r²SCAN run on SnAl3Pd4La2 (P-4m2) finished: occupation n_3p per Al atom = 2.0, barycentre of the filled part of the Al 3p band referenced to the Fermi energy = -2.65 eV, occupation n_5s per Sn atom = 1.3, barycentre of the filled part of the Sn 5s band referenced to the Fermi energy = -7.83 eV, occupation n_5p per Sn atom = 2.7, barycentre of the filled part of the Sn 5p band referenced to the Fermi energy = -3.03 eV
r2SCAN+rVV10 run on Rb2HgAuI6 (C2/m) finished: occupation n_4p per Rb atom = 6.0, band center ε_4p − E_VBM of occupied Rb states = -11.04 eV, occupation n_5d per Hg atom = 9.9, band center ε_5d − E_VBM of occupied Hg states = -7.37 eV, occupation n_5d per Au atom = 9.5, band center ε_5d − E_VBM of occupied Au states = -4.04 eV
r2SCAN+rVV10 run on ZnF2 (Cmce) finished: formation enthalpy = -2.5 eV/atom [experimental value: ZnF2 (tetragonal, P42/mnm): formation enthalpy = -764 kJ/mol]
r²SCAN run on Pt9RhCo2 (P4/mmm) finished: abs(m_spin) on Co (SOC) = 2.31 μ_B, abs(m_spin) on Rh (SOC) = 0.71 μ_B
r2SCAN+U run on VKO2Cl (P2_1/m) finished: electron band mass = 3.60 mₑ
r²SCAN run on NiCdIO6 (P-31c) finished: mh (∥ ab) = 4.8 mₑ, hole effective mass along [001] = 6.2 mₑ
r2SCAN+rVV10 run on C13H15N2O5PS (P-1) finished: electron DOS effective mass = 10 mₑ, NC (300 K) = 8.4e+20 cm^-3, energy separation between the two lowest conduction bands = 0.07 eV, valence-band hole effective mass = 5.7 mₑ, m*_DOS,h = 7.5 mₑ, hole effective density of states (Nv) at 300 K = 5.1e+20 cm^-3
r²SCAN run on Al5CuRu4 (P4/mmm) finished: modulus of elasticity in shear = 109 GPa, Young's modulus E = 277 GPa, Poisson's ratio = 0.27, mass density = 7.57 g/cm³, bulk modulus B = 198 GPa, universal anisotropy = 0.17
r²SCAN run on VAgS2 (C2/m) finished: nearest-neighbour bond length d(V–S) = 2.33 angstrom, nearest-neighbour bond length d(Ag–S) = 2.42 angstrom
r²SCAN run on ScMg2ZrCu2Au2 (P-4m2) finished: unscreened intraband plasma energy = 4.75 eV, smallest principal value of unscreened ħω_p = 4.68 eV, energy of the lowest-lying plasmon = 13.00 eV, −ε1/ε2 at 633 nm = 0.20, total solar absorptance of an opaque surface = 40 %, luminous transmittance of a 10 nm thick film = 38 %
r²SCAN run on GaInAu2Sr (I-4m2) finished: 4d-projected local density of states at the Fermi level per eV per strontium atom = 0.51, 5d-projected local density of states at the Fermi level per eV per gold atom = 0.12, 5s-projected local density of states at the Fermi level per eV per indium atom = 0.061, 5p-projected local density of states at the Fermi level per eV per indium atom = 0.55, 4s-projected local density of states at the Fermi level per eV per gallium atom = 0.056, 4p-projected local density of states at the Fermi level per eV per gallium atom = 0.62
r2SCAN+rVV10 run on C20H12FeN8Pd (P-1) finished: m*_DOS,h = 5.0 mₑ, hole effective density of states (Nv) at 300 K = 2.8e+20 cm^-3, energy offset between the first and second valence bands = 0.00 eV
r2SCAN+rVV10 run on C16H17NO6 (P-1) finished: formation enthalpy = -0.2 eV/atom
r2SCAN+rVV10 run on NaICl6 (C2/c) finished: energy above hull (E_hull) = 30 meV/atom, cohesive energy (E_coh) = 2.04 eV/atom, mass density = 2.76 g/cm³, SOC-corrected formation energy = -0.729 eV/atom
r2SCAN+U run on NiMn3O8 (R-3m) finished: modulus of the manganese nuclear quadrupole coupling e²Qq/h = 22.7 MHz, Mn NQR frequency ν_NQR (highest line) = 6.70 MHz
r²SCAN run on IrCoTi2As2 (Pm) finished: occupation n_3d per Ti atom = 2.9, band center ε_3d − E_VBM of occupied Ti states = -1.99 eV, occupation n_3d per Co atom = 8.0, band center ε_3d − E_VBM of occupied Co states = -1.75 eV, occupation n_5d per Ir atom = 8.0, band center ε_5d − E_VBM of occupied Ir states = -3.25 eV
r²SCAN run on Cr7Te8 (C2/m) finished: formation enthalpy = -0.4 eV/atom
r²SCAN run on Ni2IrZn6 (P-3m1) finished: spectral width of the indefinite-permittivity range = 0.00 eV, mean imaginary dielectric constant ε₂ due to interband transitions at wavelengths of 800 to 2500 nm = 42
r²SCAN run on PdRh4Ni (P4/mmm) finished: nearest-neighbour bond length d(Ni–Rh) = 2.60 angstrom, first-neighbor distance r(Rh–Rh) = 2.66 angstrom, first-neighbor distance r(Pd–Pd) = 2.68 angstrom
r2SCAN+rVV10 run on C12H19Ga (P-1) finished: energy offset between the first and second valence bands = 0.06 eV
r2SCAN+U run on NiCa2O4 (I4/mmm) finished: net magnetic moment μ = 0.0 μ_B/atom
r2SCAN shifted to the HSE06 gap run on AuAl5S8 (F-43m) finished: absorption coefficient at 589 nm from direct transitions = 0.00 per μm, limiting efficiency of a 0.5-micrometre-thick solar cell based on the direct absorption spectrum = 14.2 %
r²SCAN run on BaSr2P2O8 (R-3m) finished: occupation n_5p per Ba atom = 5.9, band center ε_5p − E_VBM of occupied Ba states = -9.70 eV, occupation n_3p per P atom = 1.0, band center ε_3p − E_VBM of occupied P states = -4.62 eV, occupation n_2p per O atom = 5.2, band center ε_2p − E_VBM of occupied O states = -2.29 eV
r²SCAN run on N3H12Ga2P3O12 (C2/c) finished: conduction-band effective mass at 10° from the normal to the (001) plane = 0.46 mₑ, electron effective mass along the b axis = 0.48 mₑ, electron effective mass in a direction tilted 10 degrees from the a axis = 0.53 mₑ